BiInHg2Sr (space group C2/m, #12), +1% biaxial strain parallel to (010) | BEEF-vdW | strain energy 0.659 meV/atom | avg. in-plane stress (+ = tension) 0.305 GPa
carbon (space group R-3m, #166), uniaxial strain ε = +1% along [0001] | rVV10 | strain energy 0.116 meV/atom | tension-positive uniaxial stress 0.399 GPa
MgSiO3 (space group P21/c), +3% biaxial strain in the (100) plane | DFT-r2SCAN | strain energy 9.642 meV/atom | avg. in-plane stress (+ = tension) 4.467 GPa
Ti3La4O12 (space group R-3, #148), (11-20) plane strained biaxially by -3%, remaining dimensions unchanged | PET-MAD-S 1.6+D3(BJ) (machine-learned potential) | strain energy 26.55 meV/atom | avg. in-plane stress (+ = tension) -12.72 GPa
Mn2CaP2 (space group I4/mmm, #139), (001) plane strained biaxially by +1%, remaining dimensions unchanged | DFT-PBEsol | strain energy 2.868 meV/atom | avg. in-plane stress (+ = tension) 3.021 GPa
cubic tin telluride, uniaxial strain ε = -0.8% along [001] | PET-MAD-S 1.6 (machine-learned potential) | strain energy 0.651 meV/atom | tension-positive uniaxial stress -0.821 GPa
anatase TiO2 (space group I41/amd), +1% biaxial strain in the (001) plane | GFN1-xTB (tight binding) | strain energy 1.349 meV/atom | avg. in-plane stress (+ = tension) 2.103 GPa
Cu3ZrS4 (space group P-43m, #215), (001) plane strained biaxially by -1.5%, remaining dimensions unchanged | PET-MAD-S 1.6 (machine-learned potential) | strain energy 2.792 meV/atom | avg. in-plane stress (+ = tension) -1.446 GPa